Simulation summary

SiH<sub>3</sub>F(ads) → SiH<sub>3</sub>(ads) + F(ads) on Ti<sub>5</sub>Si<sub>3</sub>(0001) with mixed Si/Ti termination was studied in harmonic transition-state theory on RPBE//rev-vdW-DF2 (remark: the program warned about an electronic state; it probably has a faster way to split), where its log10 of the forward rate constant in s⁻¹ at 200 °C equals 9.1, its log10 of the forward rate constant in s⁻¹ at 300 °C equals 9.9, its log10 of the forward rate constant in s⁻¹ at 400 °C equals 10.3, its log10 of the reverse rate constant in s⁻¹ at 300 °C, per site at unit coverages equals 2.6 and its log10 of the probability of reaction per surface impingement from the gas at 300 °C equals 0.0.
Within RPBE on r2SCAN geometries, Ge on N's site in HfN (space group Fm-3m) (rich limits set by the pure elements or spontaneous vacancies, ignoring other compounds) (remark: not checked against measurements) is found to have a solution energy of Ge under Hf-rich conditions, relative to bulk Ge of 3.00 eV and a solution energy of Ge under N-rich conditions, relative to bulk Ge of 3.77 eV.
Within r2SCAN on HSE06 geometries, Si on Hf's site next to a vacancy of O in HfSiO4 (space group I41/amd) (charge +1, spin 1/2, about Cs symmetry) (remark: this charge is never the stable one) is found to have a total spin-up minus spin-down population of the Hf atoms of 0.07 electrons, a total spin-up minus spin-down population of the O atoms of 0.33 electrons and a total spin-up minus spin-down population of the Si atoms of 0.60 electrons.
An O atom (bonded to 3 Ga at 1.84 to 2.01 Å) in amorphous GaZnO_x (Ga/Zn = 1/1) (defect-free, quenched sample 4) was studied in DFT (r2SCAN) (remark: such values missed their lab check; a learned potential made the glass), where its NQCC C_Q for ¹⁷O equals 5.08 MHz and its asymmetry parameter η of the electric field gradient tensor equals 0.36.
a vacuum-separated Hf<sub>0.5</sub>Zr<sub>0.5</sub>O<sub>2</sub> (111) slab containing 5 cation planes and constructed from the nonpolar orthorhombic structure (space group Pbcn) (indexed on a 4.9 × 5.7 × 5.2 Å cell, Hf and Zr in alternate planes, with 1 HF taken up on each face per 48 Å² cell) was studied in r2SCAN+rVV10 (remark: not checked against measurements; the bare film is only metastable; it may have no barrier to the lower form; only metastable), where its adsorption energy per HF relative to the bare film (negative if favorable) equals -2.617 eV.
cubic SrTiO3 (Pm-3m) with Cl on 2.08% of the O sites (1.0×10²¹ cm⁻³) (periodic array of neutral dopants, at the undoped r2SCAN lattice, no spin-orbit coupling) was studied in LAK on r2SCAN geometries (remark: not checked against measurements; forms that distort the whole host were lower), where its VBM shift upon doping, with host-core alignment equals -0.053 eV, its retained spectral weight at the valence band maximum (VBM) equals 96 %, its Cl character of the VBM equals 1.0 %, its conduction-band shift ΔE<sub>c</sub> relative to the undoped crystal, aligned at the host cores equals 0.059 eV, its conduction-band-edge spectral weight after doping equals 96 % and its projection of the CBM state onto Cl equals 0.2 %.
Within DFT (r2SCAN), the Mn_Ir-H_i pair in Ir (space group Fm-3m, no. 225) (108-site supercell, 1.98 Å apart, sharing 4 host neighbours, H beside 5 Ir) is found to have a relaxation volume change ΔV<sub>rel</sub> on pairing of -0.2 Å^3, a largest displacement among the host lattice atoms of 0.05 Å, a QTAIM atomic charge q(Mn) of 0.99 e, a closest Mn-Ir contact of 2.68 Å, an offset Δr(Mn) from the lattice site of 0.06 Å and a QTAIM atomic charge q(H) of -0.04 e.
Within ωB97M-V//ωB97X-D3(BJ), the gas-phase dissociation Hf(NMe2)3(NEtMe)⁺ → Hf(NMe2)2(NEtMe) + NMe2⁺ (rearranged) (remark: not checked against measurements) is found to have a D(0 K) of 3.03 eV.
thermal ALD of RuAl on Al-terminated RuAl(100) from RuCp2, then AlH3(N(CH3)3) (doses: 10 Pa for 2 s then 100 Pa for 10 s, with 5 s purges) was studied in a mean-field microkinetic model on optB88-vdW//rev-vdW-DF2 (worse than guessing on published processes) (remark: this model missed its lab check; the model has no sink for the precursor's carbon, so any that stays limits growth; the cycles deposit an excess of the co-reactant's metal; the co-reactant alone keeps depositing its own metal), where its net GPC (Ru, 200 °C) equals 0.032 atoms/nm².
Within r2SCAN+rVV10, zinc blende Al<sub>0.67</sub>Sc<sub>0.33</sub>N with As on 8.33% of the anion sites (stress-free, one quasi-random Al32Sc16N44As4 cell) is found to have an Al effective coordination number of 3.6, an average bond length l<sub>av</sub> of Al of 1.914 Å, a Sc effective coordination number of 3.9, an average bond length l<sub>av</sub> of Sc of 2.100 Å, a N effective coordination number of 3.7 and an average bond length l<sub>av</sub> of N of 1.955 Å.
Within binary-encounter-Bethe (BEB) theory on Hartree-Fock orbitals with an ωB97M-V threshold, gaseous Sn(NMe2) (name: (dimethylamido)tin) (remark: this method missed its lab check) is found to have a maximum total electron-impact ionization cross section of 12.5 Å².
gaseous MoO2MeCl (name: chloro(methyl)dioxomolybdenum) was studied in G0W0@ωB97X-D3(BJ)//ωB97X-D3(BJ) (remark: not checked against measurements), where its binding energy of occupied level 7 counted down from the HOMO, degenerate levels counted once equals 13.9 eV, its binding energy of occupied level 8 counted down from the HOMO, degenerate levels counted once equals 14.3 eV, its binding energy of occupied level 9 counted down from the HOMO, degenerate levels counted once equals 14.8 eV, its binding energy of occupied level 10 counted down from the HOMO, degenerate levels counted once equals 15.1 eV, its binding energy of occupied level 11 counted down from the HOMO, degenerate levels counted once equals 15.2 eV and its binding energy of occupied level 12 counted down from the HOMO, degenerate levels counted once equals 15.4 eV.
a bilayer of SnSSe (Se-Sn-S from the bottom) on SnSSe (S-Sn-Se from the bottom) sliding from AbC AcB to AbC BaC stacking (sites lettered from the bottom, anions in capitals) was studied in rev-vdW-DF2 (remark: the same calculation in r2SCAN+rVV10 missed its lab check; sensitive to the choice of valence shells), where its shear domain-wall width w from the Frenkel-Kontorova (FK) model equals 3.25 nm.
The reaction Cl* + H* → HCl(g) (recombinative desorption) at the two atoms of the upper terrace's last dimer (Ge-Cl and Ge-H) on otherwise clean silicon (001) surface with (2×1) terraces separated by rebonded SB steps (4.73 nm² cell) was studied in r2SCAN+rVV10 (remark: a structure isn't fully relaxed; the saddle may be that of another motion; the steps were kept buckled, though a level form with spins is lower in some methods), where its zero-point energy correction to the activation energy equals -0.03 eV.
the transition state for diffusion of F into the Si-terminated tetragonal MoSi2(112) surface (the most weakly bound atom of an adsorbed layer of 9.7 F atoms/nm² (8 per cell), with the others left on the surface, between its most stable site up to 2.15 Å deep and that 2.15 to 4.3 Å deep) was studied in rev-vdW-DF2 (remark: a whole plane shifted sideways, so it may depend on the slab's size), where its smaller of the two fluorine normal-mode frequencies transverse to the reaction path with the host immobilized equals 355 cm^-1 and its F vibrational frequency (higher of two transverse modes, frozen lattice) equals 505 cm^-1.
An O atom (bonded to H and C, and to 2 Ta of the surface) of intact adsorbed HCOOH on adsorbate-free Ta(110) (coverage 0.81 per nm²) was studied in r2SCAN ΔSCF on r2SCAN+rVV10 geometries (remark: not checked against measurements), where its O 1s CLS with the bare substrate's work function added, vs. gaseous HCOOH (O site bonded to H and C) equals -1.64 eV, its initial-state part of the O 1s shift (relative to O bonded to H and C in gaseous HCOOH, after adding the adsorbate-free surface's work function) equals 2.17 eV and its final-state (screening) part of the O 1s shift (relative to O bonded to H and C in gaseous HCOOH, after adding the adsorbate-free surface's work function) equals -3.81 eV.
The reaction YCl* + F* + HCl(g) → YCl2* + HF(g) at the added Y atom (originally bonded to 6 F) on YF<sub>3</sub>(010) plus one YF<sub>3</sub> unit (1.66 nm² cell) was studied in r2SCAN+rVV10 (remark: not checked against measurements), where its ΔE of ligand uptake equals 0.33 eV.
V_O defect in amorphous In-Sn-Zn oxide, In/Sn/Zn = 4/1/1 was studied in HISS (remark: a learned potential made the glass; leaves out levels buried in the valence band; some of its traps are shallow in r2SCAN, and may ionise in a larger cell), where its site-to-site spread (SD) of the occupied defect Kohn-Sham eigenvalue, charge state 0 equals 0.50 eV.
the gas-phase ion-pair formation e⁻ + PtMe2(PMe3) → PtMe(PMe3)⁺ + CH3⁻ + e⁻ was studied in B2GP-PLYP-D3(BJ)//ωB97X-D3(BJ) (remark: not checked against measurements), where its thermochemical threshold at 0 K equals 8.37 eV.
Within RPBE//rev-vdW-DF2, CH<sub>3</sub>CH(CH<sub>3</sub>)OH* → CH<sub>3</sub>CH(CH<sub>3</sub>)O* + H* on Mo(110) precovered with 4.5 N(CH<sub>3</sub>)<sub>2</sub>/nm² (1.12 nm² cell) (remark: the layer rearranges into a higher form than its reference, and a lower one may exist; it binds differently on the clean surface) is found to have a difference in gas-referenced transition-state energy between the covered and clean surfaces (covered − clean) of 1.58 eV.
The recoil ejection of SiHCl2 from the surface of H-terminated Si(110) (one H per surface Si) after addition of 1.6 HCl per nm² (kick along the outward normal to the group SiHCl2 as a whole, which has 1 Si-Si bond to the surface and whose Si lies 1.09 Å below the highest atom, 1.25 nm² cell at 0 K, one trajectory after a recoil of 4.212 eV) was studied in r2SCAN molecular dynamics, where its increase in potential energy at t = 18.39 fs equals 0.51 eV, its increase in potential energy at t = 40.39 fs equals 1.29 eV, its increase in potential energy at t = 64.59 fs equals 2.21 eV, its increase in potential energy at t = 97.59 fs equals 3.20 eV and its increase in potential energy at t = 156.99 fs equals 3.41 eV.
silicon–chlorine bond cleavage by HF in aqueous media on a halogen-etched silicon surface modeled as a Si(SiH<sub>3</sub>)<sub>3</sub>–Cl cluster (1 further explicit water, etchant at 1 mol/L, associative path) was studied in DLPNO-CCSD(T)/CBS//B3LYP-D4 plus ωB97M-V/SMD solvation (remark: this method missed its lab check; no saddle was found, so a constrained structure stands in for it; in ωB97M-V/SMD it lies below a neighboring minimum, so is no barrier from that side), where its Gibbs free energy change ΔG on going from the separated reactants to the second TS (Si–Cl scission) at 25 °C equals 55.4 kJ/mol.
Within PBEsol on rescaled r2SCAN geometries, decohesion between adjacent (110) planes in TaAl<sub>3</sub> (space group I4/mmm, no. 139) (D022 structure, cut between atomic planes 1.36 Å apart, with Al outermost on one side and Ta and Al on the other) (remark: not checked against measurements) is found to have an ideal work of separation to form two surfaces relaxed with (1×1) periodicity of 4.28 J/m2.
Within PBEsol on r2SCAN geometries, Nb on Ta's site in amorphous Ru37Ta37N26 (mean over sites) (remark: not checked against measurements; a learned potential made the glass; only 2 sites gave a value; sites were chosen for an easy hop of the host's atom) is found to have a defect-pair binding energy with a neighbouring V_Ta (positive: attractive, negative: repulsive) of -0.06 eV, a barrier to jump into a neighbouring Ta vacancy of 1.51 eV and a vacancy-hop activation energy relative to Ta self-diffusion (migration barrier difference minus binding energy) of 0.01 eV.
A Ga atom (neighbours O at 1.84, 1.86 and 1.89 Å; H at 1.58 Å; nearest metal Ga at 2.77 Å; 1.58 Å from the defect) at an O vacancy with one H 2.4 Å away (charge -1; as H on metal; the missing O was bonded to 2 Ga and 1 Zn; the metals nearest to the vacant site are Ga at 1.5 Å, Zn at 1.7 Å, Ga at 2.1 Å, Ga at 2.6 Å and Ga at 2.9 Å) in amorphous GaZnO_x (Ga/Zn = 5/1) was studied in r2SCAN ΔSCF (remark: not checked against measurements; a learned potential made the glass; metals trap two of the electrons; without the cell's charged background, about 0.2 eV higher per unit of positive charge), where its core-electron binding energy shift ΔCEBE of Ga 2p from the Ga mean in the defect-free film equals -0.54 eV.
Within HSE06-D3(BJ)//r2SCAN+rVV10, the reaction O-Zr(NMe2)3* + NH2 → O-Zr(NMe2)2(NMeCH2)* + NH3 (hydrogen abstraction by a radical; following O-H* + Zr(NMe2)4 → O-Zr(NMe2)3* + HNMe2; the grafted Zr is bonded to one O and one OH of the surface) on α-cristobalite SiO<sub>2</sub>(101) with 4.9 Q3 silanols (single Si-OH) per nm² (1.63 nm² cell) (remark: not checked against measurements; a lower path may exist; depends on whether the radical takes a hydrogen bond; the starting surface has a lower form) is found to have an activation barrier from the adsorbed state of 0.04 eV, an E<sub>TS</sub> − E(separated reactants) of -0.04 eV, an energy barrier of the reverse surface reaction, from adsorbed products of 1.09 eV and an overall activation energy, largest rise from any state to a later one, with desorption included of 0.14 eV.
Within r2SCAN on r2SCAN+rVV10 geometries, the reaction Si-O + HBr → Si-Br + H-O of one molecule with one Si-O bond in B- and P-doped silica glass with B:P:Si = 3:2:14 (simulated as Si<sub>28</sub>B<sub>6</sub>P<sub>4</sub>O<sub>75</sub>) (at one 1.6 Å bond picked for a low product, with the attacked Si bonded to 4 O, and the leaving O to 1 B and 1 Si at an angle of 140° to the bond) (remark: barely checked against measurements; the glass is a bond-switching model; probably about 0.2 eV too low, to judge by coupled cluster on molecules) is found to have a TS energy (relative to the isolated molecule and bare glass) of 1.84 eV and an activation energy relative to the molecule's lowest-energy state next to the bond of 1.82 eV.
Within RPBE on r2SCAN geometries, the Hf<sub>Os</sub> defect in OsAl (space group Pm-3m, no. 221) (rich limits set by the pure elements or spontaneous vacancies, ignoring other compounds) (remark: not checked against measurements) is found to have a solution energy of Hf under Os-rich conditions, relative to bulk Hf of 0.09 eV and a solution energy of Hf under Al-rich conditions, relative to bulk Hf of -0.64 eV.
Within a mean-field microkinetic model on rev-vdW-DF2 (worse than guessing on published processes), thermal ALD of W on W(110) from W(CO)6, then O2, then H2 (doses: 10 Pa for 2 s then 100 Pa for 10 s then 100 Pa for 10 s, with 5 s purges) (remark: this model missed its lab check; the model has no sink for the precursor's carbon, so any that stays limits growth; saturation is unsure, as dense layers rebuild the surface; rests on which adsorbates are assumed to crowd each other; the precursor may go on decomposing, so the real window may end far lower; the film may be impure) is found to have a minimum temperature of the ALD window, scanned from 50 to 400 °C of 375 °C.
The Tc<sub>Al</sub> defect in corundum (Al<sub>2</sub>O<sub>3</sub>) (charge +1, spin 3/2, about C3 symmetry, nucleus: Tc with 6 O at 1.96 to 2.00 Å, part of the defect and with the most spin) was studied in r2SCAN on HSE06 geometries (remark: not checked against measurements), where its e²qQ/h of ⁹⁹Tc equals -2.72 MHz.
Within PW6B95-D3(BJ)//ωB97X-D3(BJ), an intermediate of the gas-phase ligand exchange Sc(Me-amd)Cp2 + AlCl3 → ScCp2Cl + Al(Me-amd)Cl2 (singlet, with both the old and the new bonds; Me-amd: N,N'-dimethylacetamidinate) (remark: not checked against measurements) is found to have a H<sub>rel</sub> (298 K, separated reactants as zero) of -185.5 kJ/mol.
An O atom (neighbours Ga at 1.82 Å (which has 4 O), Ga at 1.83 Å (4 O), Zn at 2.02 Å (4 O); 2.28 Å from the defect) at an O vacancy (charge +2; the missing O was bonded to 3 Ga; nearest metals Ga at 2.3 Å, Ga at 2.4 Å, Ga at 2.7 Å, Zn at 2.9 Å and Ga at 3.1 Å) in amorphous GaZnO_x (Ga/Zn = 2/1) was studied in DFT (r2SCAN) (remark: not checked against measurements; a learned potential made the glass; includes a lasting rearrangement of the glass; without the cell's charged background, about 0.2 eV higher per unit of positive charge; with the core hole its sign may differ), where its O 1s binding energy shift without final-state effects, relative to the O average in the defect-free film equals 0.52 eV and its initial-state O 1s core-level binding energy shift relative to the same atom in the defect-free structure equals 0.65 eV.